r²SCAN gives PbO2 (space group Pbca) a ΔH_f of -0.93 eV/atom. Measurements on PbO2 (plattnerite, P42/mnm) find a formation enthalpy of -277.4 kJ/mol (298.15 K).
r²SCAN+rVV10 predicts that Cu₂CdSnTe₂S₂ (space group Fmm2, no. 42) has a B_0 of 61 GPa.
r²SCAN gives the (001) surface of Ca2NiSi3 (space group C2221) (no spin) a γ_surf of 1.08 J/m2.
r²SCAN predicts that LiSrCdAsS (space group P-3m1) has an ion-clamped dielectric constant (r²SCAN) of 6.76.
HSE predicts that a neutral vacancy on the O sublattice in ordered Mg₀.₅Zn₀.₅O (space group I4₁/amd, no. 141) has a total magnetic moment difference (cell with one vacancy minus perfect cell) of 0.00 Bohr magnetons.
GGA-PBEsol predicts that intermetallic BaBe₁₃ (space group Fm3̄c, no. 226) has a ΔH_f of 0.03 eV/atom.
r²SCAN gives the (100) surface of Na2HgCd2Te4 (space group C2/c) a γ_surf of 0.23 J/m2.
r²SCAN+U predicts that Rb₂CoSi₃O₉ (space group P1̄, no. 2) has a ΔH_f of -2.46 eV/atom.
r²SCAN predicts that BaPtSb (space group P-6m2) has a ρ_calc of 8.42 g/cm³, an energy relative to the most stable decomposition products of -65 meV/atom, a cohesive energy per atom of 4.51 eV/atom and a DOS at the Fermi level of 0.59 per eV per atom.
GGA-PBEsol gives the titanium tungsten nitride Ti₂W₃N₅ (space group Ama2, no. 40) a ΔH_f of -1.10 eV/atom.
r²SCAN predicts that Zr₆GeTa₂O₁₈ (space group C2/c, no. 15) has an atomic volume of 12.1 Å³ per atom.
r²SCAN predicts that raspite (PWO) (space group P2₁/c, no. 14) has a high-frequency dielectric constant of 4.71, a lowest Γ-point optical vibrational wavenumber of 32 cm⁻¹ and a frequency of the highest optical mode at the Γ point (LO–TO splitting included) of 902 cm⁻¹. Experiment gives PbWO4 (I41/a) an electronic permittivity of 4.3 (single crystal, in the basal plane, 293 K, infrared reflectivity oscillator fit).